- m-zirconia, N atom occupying an O lattice site, -1 charge state, on the oxygen site with 4 zirconium neighbors between 2.15 and 2.27 Å: DFT-r2SCAN q_Bader(Zr) averaged over 2 atoms 2.1 Å from the defect center 2.60 e, q_Bader(Zr) averaged over 2 atoms 2.2 Å from the defect center 2.62 e, q_Bader(O) for one atom 2.6 Å from the defect center -1.30 e, q_Bader(O) averaged over 3 atoms 2.7 Å from the defect center -1.36 e, q_Bader(O) for one atom 2.8 Å from the defect center -1.36 e, q_Bader(O) averaged over 3 atoms 3.0 Å from the defect center -1.30 e